Computed values

We ran r2SCAN meta-GGA on interstitial H in loosely packed, low-density amorphous InGaZnO4 (5.24 g/cm³) (charge 0, with H bonded to Zn at 1.69 Å, In at 2.18 Å, and 2.27 Å from the nearest O) (remark: a learned potential made the glass) and found that its Bader charge of H is -0.22 e.